trigonal NbCsNaSe$_{2}$ [No. 156] / r2SCAN (remark: doubtful: it includes the strain energy of another functional's geometry) / formation energy from the elements -0.73 eV/atom
orthorhombic MnCuLiF$_{4}$ [No. 74] / PBE+U / maximum site-projected spin moment 4.670 μB
CrFe3Si4 [R3] / r2SCAN (remark: doubtful: it includes the strain energy of another functional's geometry) / formation energy from the elements -0.23 eV/atom
Pd2MnPt3Ni2 [Cmmm], on the lattice of Fe2MnPt3Ni2 / PBEsol / average DOS within approximately ±0.2 eV of the Fermi level 1.352 states/eV per atom / spin polarization P close to the Fermi level -12.98 % / maximum site-projected spin moment 3.288 μB
NiAs-type SnPt [No. 194] / PBE / lowest zone-centre optic mode frequency (negative when imaginary) 69.80 cm⁻¹
trigonal In$_{2}$AgAu$_{6}$Pd [No. 156], at 4 GPa / r2SCAN+SOC (remark: doubtful) / average DOS within approximately ±0.2 eV of the Fermi level 0.323 states/eV per atom
Rb2Pd3MnO6 [R-3m] / PBE+U / maximum site-projected spin moment 3.290 μB
monoclinic NiPtGeSi [No. 4], -2.25% uniaxial strain along [100] / PBE / volume per atom 14.4 Å³ per atom